With r²SCAN, we obtain for the hexagonal TaTiN2 (10-10) surface [P6_3/mmc] a surface energy γ of 2.1 J/m².

With r²SCAN, we obtain for the orthorhombic Si2ON2 (120) surface [Pbcn] a surface energy γ of 2.2 J/m².

With r²SCAN, we obtain for the monoclinic Os10Ta3Zr2Sc5 (32-1) surface [C2/m] a surface energy γ of 2.8 J/m².

Calculations on the (01-18) surface of Na2LuBiTe4 [R-3m] with r2SCAN+rVV10 yield a surface energy γ of 0.4 J/m².

With r²SCAN, we obtain for the orthorhombic WTa7Si16 (001) surface [P222] a surface energy γ of 2.2 J/m².

Calculations on the cubic SnIrMg (110) surface [F-43m] with r²SCAN yield a surface energy γ of 1.1 J/m².

Calculations on the (02-21) surface of B2SO6 [R32] with r2SCAN+rVV10 yield a surface energy γ of 0.2 J/m².

Calculations on the (01-12) surface of Y6Pt7Cu [R-3] with r²SCAN yield a surface energy γ of 1.3 J/m².

With r2SCAN+rVV10, we obtain for the monoclinic ScNa3F6 (100) surface [P2_1/c] a surface energy γ of 0.6 J/m².

Calculations on the monoclinic Ga6In9TlK2O24 (001) surface [C2/m] with r²SCAN yield a surface energy γ of 0.3 J/m².

Calculations on the rhombohedral Zr19O4N17 (0001) surface [R3m] with r²SCAN yield a surface energy γ of 0.1 J/m².

With r²SCAN, we obtain for the monoclinic NbTaTi3C4N (10-3) surface [Cm] a surface energy γ of 1.7 J/m².

With r2SCAN+rVV10, we obtain for the cubic PaRbO3 (110) surface [Pm-3m] a surface energy γ of 1.2 J/m².

With r²SCAN, we obtain for the spinel Cr2CdSe4 (311) surface [Fd-3m] a surface energy γ of 0.8 J/m².

Calculations on the (401) surface of ZnSi2N2 [Cmc21] with r²SCAN yield a surface energy γ of 1.2 J/m².

With PBEsol, we obtain for the tetragonal BeIr4B3 (101) surface [I4/mcm] a surface energy γ of 1.9 J/m².